According to MS2, LiI (Fm-3m) has a TO phonon at Γ of 130 cm⁻¹. Measurements on LiI (Fm-3m) find a zone-centre TO phonon of 144 cm⁻¹ (NaCl structure).